{"formula": "adsorbed H₂O₂ on hydroxylated alpha-Al₂O₃(0001), 15.3 bridging OH/nm²", "case": "coverage 0.73 × 10¹⁴ cm⁻², molecular state", "xc": "RPBE-D3//r²SCAN+rVV10", "remark": "not checked against measurements", "adsorption energy, defined as E(adsorbate/surface) − E(surface) − E(free adsorbate) [eV]": -0.71}
{"formula": "Mo(NMe2)4 adsorbed on Si(100)-(2×1), with one H on each dimer atom", "case": "coverage 0.85 × 10¹⁴ cm⁻², molecular state", "xc": "RPBE-D3//r²SCAN+rVV10", "remark": "not checked against measurements; the gap nearly closes, so it's sensitive to the cell and method", "adsorption energy, defined as E(adsorbate/surface) − E(surface) − E(free adsorbate) [eV]": -0.69}